Calculated properties

According to r2SCAN ΔSCF on r2SCAN+rVV10 geometries, a C atom (bonded to H and 2 C) of intact adsorbed hexafluoroacetylacetone (enol) on F-terminated amorphous Al$_2$O$_3$ (7.2 F nm⁻²) (0.90 nm⁻² coverage) (remark: not checked against measurements; one small patch, and a learned potential made the glass; the surface is metastable, as it has a lower form) has an initial-state part of the C 1s shift (relative to C bonded to H and 2 C in gaseous Hhfac) of 1.00 eV.
At the r2SCAN ΔSCF on r2SCAN+rVV10 geometries level, a C atom (bonded to H and 2 C; one of 5 alike) of intact adsorbed aniline on bare β-Si$_3$N$_4$ (10$\bar{1}$0) surface (0.76 nm⁻² coverage) (remark: not checked against measurements; at best metastable, as a reacted form is lower; a bond of the surface opens) shows an initial-state part of the C 1s shift (relative to C bonded to H and 2 C in gaseous aniline, a mean over 5 such atoms) of 2.77 eV.